DFT results

| crystal | system | method | remark | isotropic ²⁹Si hyperfine coupling a [MHz] | axial ²⁹Si hyperfine coupling b (A∥ = a + 2b) [MHz] |
|---|---|---|---|---|---|
| silicon (Si) | Al–Au complex (Al_Si–Au_Si), charge -1, spin 1/2, about Cs symmetry, nucleus: Si with 3 Si at 2.34 to 2.37 Å and 1 Al at 2.43 Å, 4.49 Å from the atom with the most spin, mean of 2 alike | r2SCAN on HSE06 geometries | the isotropic part lacks core polarization | -18.1 | -3.77 |